{"formula": "4H-silicon carbide", "sg": "P63mc", "case": "Al–Ge defect pair (Al_Si–Ge_Si), 4H polytype, q = 0, S = 1/2, Si(h)–Si(h) sites, near-C1 symmetry", "xc": "HSE", "remark": "probably depends on the cell's size", "net spin magnetization summed over all Al sites [electrons]": 0.02, "net spin magnetization summed over all C sites [electrons]": 0.95, "net spin magnetization summed over all Ge sites [electrons]": 0.01, "net spin magnetization summed over all Si sites [electrons]": 0.02}
{"formula": "monoclinic HfO2(001) after fluorination, with 7.6 F atoms/nm² in bridge sites", "case": "F atom (bonded to Cl, and to Hf of the surface) of intact adsorbed ClF3, at a coverage of 0.95/nm²", "xc": "r2SCAN on r2SCAN+rVV10 geometries", "remark": "one of several forms of this termination; the surface is metastable, as it has a lower form; at best metastable, as a reacted form is lower; less sure, as electrons probably drifted into a level that the hole pulls down", "Bader charge of F with the core hole (hole charge included) [e]": 0.03, "increase in the adsorbate's Bader electron population with the core hole (an overestimate of the charge transfer)": 0.23}
{"formula": "shorted capacitor of monoclinic (P21/c) HfO2 (001) between RuAl(110) electrodes", "case": "8 cation planes thick, clamped to the polar phase's lattice, twofold axis a along the polar phase's long axis, CsCl-type RuAl strained to fit the film, abrupt single-domain model", "xc": "PBEsol on r2SCAN+rVV10 geometries", "remark": "not checked against measurements", "relative energy E_rel (reference: same electrode/film/electrode stack with a polar film) [meV per formula unit]": -49, "part of the energy relative to the polar capacitor that comes from the two interfaces and the field [J/m²]": 0.04}
{"formula": "elementary step Rh(acac)(CO)2(ads) → Rh(CO)2(ads) + acac(ads) on CH3-precovered Rh(211) (5.6 CH3/nm²)", "case": "1.78 nm² cell, acac: acetylacetonate", "xc": "optB88-vdW//rev-vdW-DF2", "remark": "the same calculation in rev-vdW-DF2 missed its lab check on clean surfaces' barriers", "activation energy from the adsorbed reactant [eV]": 0.27, "Ea,app (from the gas-phase reactant) [eV]": -2.06, "TS energy shift, covered minus clean surface, gas-referenced [eV]": 1.66}
{"formula": "(101) surface of α-cristobalite SiO2 with 4.9 Q³ silanols per nm²", "case": "reaction O-InEt2* + NH3 → O-InEt(NH2)* + C2H6 (co-reactant's ligand exchange; following O-H* + InEt3 → O-InEt2* + C2H6; the grafted In is bonded to one O and one OH of the surface), lateral cell size 1.63 nm²", "xc": "RPBE//r2SCAN+rVV10", "remark": "not checked against measurements", "reaction energy from separated reactants to separated products [eV]": -0.81, "E(separated products) − E(separated reactants) at the best site found [eV]": -0.81, "ΔE_rxn from separated reactants to products still adsorbed on the surface [eV]": -0.62, "volatile by-product desorption energy [eV]": -0.19}
{"formula": "ordered Ga0.125Al0.875N", "sg": "Cm", "case": "substitutional Ag on the Al site (Ag_Al), alloy with ordered site occupancy, 2a crystallographic site with 4 adjacent nitrogen atoms, 1.90 Å away on average", "xc": "HSE", "full width at half maximum of the emission band at 300 K for electron capture at charge -1 [eV]": 0.54}
{"formula": "O-deficient site (V_O) with added S close to the a-Al2O3/a-InGaZn4O7 interface", "case": "distance from interface 1 into the amorphous Al2O3: 0.2 Å", "xc": "HSE", "remark": "one site in one model; the passivant doesn't stay bonded at the defect; includes a wider rearrangement of the stack; this method missed its lab check", "+6/0 trap level above the valence band edge of amorphous InGaZn4O7 [eV]": 1.43}
{"formula": "adsorbate-free diamond(001)-2×1", "case": "neutral Sn atom on C's site, lateral cell area of 1.01 nm²", "xc": "rev-vdW-DF2//r2SCAN+rVV10", "remark": "r2SCAN+rVV10 missed its lab check; a structure isn't fully relaxed; includes a rearrangement of the surface; its electronic state is in doubt", "segregation energy from the ninth to the top atomic layer, negative if favourable [eV]": -12.60}
{"formula": "CH4/a-Si3N4 (4.3 F nm⁻², 4.3 NH nm⁻²)", "case": "0.86 intact molecules per nm²", "xc": "r2SCAN+rVV10", "remark": "one small patch, and a learned potential made the glass; the surface is metastable, as it has a lower form", "shortest nonbonded C···H distance between adsorbate C and surface H [angstrom]": 2.62, "largest C-H bond length change upon adsorption [angstrom]": 0.002}
{"formula": "a-In–Ga–Zn–O with cation ratio In:Ga:Zn = 4:1:1", "case": "O atom (bonded to 4 In; 2.88 Å from the defect) at an O vacancy holding one H (charge +1; as H on metal; the missing O was bonded to 3 In; nearest metals In at 2.1 Å, In at 2.2 Å, In at 2.2 Å, In at 3.0 Å and In at 3.5 Å)", "xc": "r²SCAN", "remark": "not checked against measurements; a learned potential made the glass; without the cell's charged background, about 0.2 eV higher per unit of positive charge; with the core hole its sign may differ", "initial-state O 1s binding energy relative to the average for oxygen in the defect-free film [eV]": 0.28, "initial-state ΔBE(O 1s) vs. the same atom without the defect [eV]": 0.23}
{"formula": "gas-phase protolysis NbH3Cp2 + CH3OH → NbH3(CH3O)Cp + CpH", "xc": "transition-state theory with Eckart tunneling on ωB97M-V//ωB97X-D3(BJ)", "remark": "this method missed its lab check on rates", "log10 of the reaction efficiency k/k_coll at 100 °C in the high-pressure limit": -25.4, "log10 of the reaction efficiency k/k_coll at 200 °C in the high-pressure limit": -21.0, "log10 of the reaction efficiency k/k_coll at 300 °C in the high-pressure limit": -18.2, "log10 of the reaction efficiency k/k_coll at 400 °C in the high-pressure limit": -16.1}
{"formula": "wurtzite gallium nitride", "case": "Cd–P defect pair (Cd_Ga–P_N), 0 charge state, S = 1/2, symmetry close to Cs", "xc": "DD-PBE0 on HSE06 geometries", "net spin magnetization summed over all Cd sites [electrons]": 0.09, "net spin magnetization summed over all Ga sites [electrons]": 0.03, "net spin magnetization summed over all N sites [electrons]": 0.40, "net spin magnetization summed over all P sites [electrons]": 0.48}
{"formula": "hydroxylated β-Ga2O3(010) with 5.8 terminal and 5.8 bridging OH/nm²", "case": "reaction O-H* + GaI3 → O-GaI2* + HI (first ligand exchange), lateral cell area of 1.37 nm²", "xc": "transition-state theory on rev-vdW-DF2//r2SCAN+rVV10", "remark": "r2SCAN+rVV10 missed its lab check on barriers; a lower path may exist", "log10 of the rate in s⁻¹ per unoccupied site for gas-phase reactant at 1 Torr crossing the barrier at 300 °C": -1.2, "log10 of the rate in s⁻¹ per unoccupied site for gas-phase reactant at 1 Torr crossing the barrier at 400 °C": -1.1, "log10 of the rate constant in s⁻¹ from the adsorbed state at 100 °C": -5.9, "log10 of the rate constant in s⁻¹ from the adsorbed state at 200 °C": -2.0, "log10 of the rate constant in s⁻¹ from the adsorbed state at 300 °C": 0.6, "log10 of the rate constant in s⁻¹ from the adsorbed state at 400 °C": 2.4}
{"formula": "an N vacancy near the interface of Si3N4 on Si(111)", "case": "1.2 Å into the amorphous Si3N4 from interface 1, at a site bonded to 3 Si", "xc": "HISS", "remark": "one site in one model; the defect moves or rebonds away from this site; the same calculation in HSE06 missed its lab check", "thermodynamic transition level ε(+1/-1) relative to the Si valence band maximum [eV]": 1.13}
{"formula": "the aqueous cleavage of the Si-O bond of SiF3-OGa(OH)2(H2O) (a cluster model of a silicate of Ga) by water (helped by H3PO4)", "case": "3 further explicit waters, etchant at 1 mol/L, associative path", "xc": "ωB97M-V/C-PCM//B3LYP-D4", "remark": "this method missed its lab check; the vibrations don't confirm a saddle; the metal has fewer neighbors than in many solids, so may react far more easily than its film; the metal may hold too few waters; forms with a further bridge, which can be much lower, were left out", "ΔG‡(25 °C, largest rise from reactants or any earlier minimum, incl. off-path) [kJ/mol]": 38.2, "per-bond log10 TST rate (rate in s⁻¹) for 1 M etchant at T = 25 °C": 6.1}
{"formula": "clean TiC(100) surface", "case": "ordered monolayer of the thiol C10H5F17S (R-SH → RS* + ½ H2, R = 1H,1H,2H,2H-perfluorodecyl), molecular coverage 2.68 nm⁻², 1 per periodic cell", "xc": "rev-vdW-DF2", "remark": "not checked against measurements", "monolayer formation energy per molecule from the uncoated substrate and the vapor (negative values favorable) [eV]": -1.62, "ΔE_rxn per unit area (vs uncoated surface + gas, negative if exothermic) [eV/nm²]": -4.3, "φ (uncoated substrate) [eV]": 4.70}
{"formula": "a-In-Ga-O (cation ratio In:Ga = 1:5)", "case": "Ga atom (bonded to 4 O; 3.50 Å from the defect) at an O vacancy (charge +2; the missing O was bonded to 3 Ga; nearest metals Ga at 1.8 Å, Ga at 1.9 Å, Ga at 3.3 Å, Ga at 3.5 Å and Ga at 3.6 Å)", "xc": "LAK on r2SCAN geometries", "remark": "such values missed their lab check; a learned potential made the glass; includes a lasting rearrangement of the glass", "nuclear quadrupole coupling constant C_Q of ⁷¹Ga [MHz]": 26.1}
{"formula": "hexagonal 2H-WSe2 (P63/mmc) with Se sites 2.08% occupied by Br (6.7×10²⁰ dopants/cm³)", "case": "layered bulk, periodic dopants (q = 0), undoped r2SCAN+rVV10 cell, w/o SOC", "xc": "HSE06 on r2SCAN+rVV10 geometries", "remark": "not checked against measurements; its carriers are neither clearly free nor bound", "conduction band velocity renormalization v/v_undoped at the nominal Fermi level for one electron per dopant (corrected for Brillouin-zone folding)": 0.95, "unfolded conduction-band spectral weight at the Fermi level expected for one electron per dopant [%]": 83, "site-projected CB weight on Br (at the filling level for 1 electron/dopant) [%]": 2.3, "host CB weight on the substitution site before doping (at EF for one electron per dopant) [%]": 0.5}
{"formula": "vacant Si site holding 2 added H near the interface between amorphous SiO2 and the amorphous InGaZnO4 beneath it", "case": "distance from interface 1 into the amorphous SiO2: 1.8 Å", "xc": "r²SCAN", "remark": "one site in one model; shallow levels aren't counted; includes a wider rearrangement of the stack", "stable charge state at the VBM of amorphous InGaZnO4 [e]": 2, "charge state of lowest formation energy at the conduction band minimum of amorphous InGaZnO4 [e]": -2}
{"formula": "cubic indium phosphide", "sg": "F-43m", "case": "antisite In on the P sublattice (In_P), charge +1, spin 3/2, about Td symmetry, nucleus: In with 4 P at 2.55 to 2.57 Å, 6.49 Å from the atom with the most spin, mean of 12 alike", "xc": "PBEsol on HSE06 geometries", "remark": "the isotropic part lacks core polarization", "isotropic part of the ¹¹⁵In hyperfine interaction [MHz]": 22.5, "anisotropic ¹¹⁵In hyperfine interaction constant b (A∥ = a + 2b) [MHz]": 2.45}
{"formula": "Si(110) covered with hydrogen except at the reacting site", "case": "band of the Si-H stretch of SiH bonded to three Si (2 modes per cell) beside the reacting site before the step SiH3CH3(g) → SiH3* + CH3* (at two bonded surface atoms (bare Si and bare Si)), A_cell = 1.3 nm²", "xc": "GGA-PBEsol", "intensity-weighted harmonic frequency ΣI_iω_i/ΣI_i [cm^-1]": 2089}
{"formula": "Rh in place of one Mo atom in the top plane of the Mo(100) surface", "xc": "BEEF-vdW on rescaled rev-vdW-DF2 geometries", "remark": "the same calculation in rev-vdW-DF2 missed its lab check on pure metals", "E_f(Rh_Mo) with respect to solid Rh and Mo [eV]": -1.18, "segregation energy E_seg with respect to the same type of site at a depth of 4.6 Å (negative if this site is favoured) [eV]": -1.54}
{"formula": "gaseous Ru(C2H4)(CO)4", "case": "name: tetracarbonyl(ethylene)ruthenium", "xc": "B2GP-PLYP-D3(BJ)//ωB97X-D3(BJ)", "remark": "not checked against measurements", "adiabatic electron affinity for forming the anion as weakly bound fragments [eV]": 0.84, "vertical detachment energy of the anion (weakly bound fragments) [eV]": 2.59}
{"formula": "atomic F adsorbed on Al/Rh-terminated RhAl(110) precovered with 5.9 Al(CH3) per nm²", "case": "lateral cell area: 1.01 nm²", "xc": "rev-vdW-DF2", "remark": "the surface itself rearranges", "shortest adsorbate-to-substrate F–Al bond distance [angstrom]": 1.73}